DFT results

When orthorhombic C1 N1 Rb1 (space group No. 44) is calculated with r2SCAN+rVV10, the volume is 25.5 Å³/atom.